r2SCAN on HSE06 geometries predicts that C on Si's site next to interstitial Cu in alpha-quartz SiO2 in P3221 (charge 0, spin 1/2, about C2 symmetry, nucleus: Cu with 2 O at 1.78 Å and 1 C at 1.91 Å, part of the defect and with the most spin) (remark: transition-metal guests' couplings missed their lab check; much of the isotropic part may be the PAW potential's error; the orbital term is left out, and may be large) has an isotropic ⁶³Cu hyperfine coupling a of -216 MHz.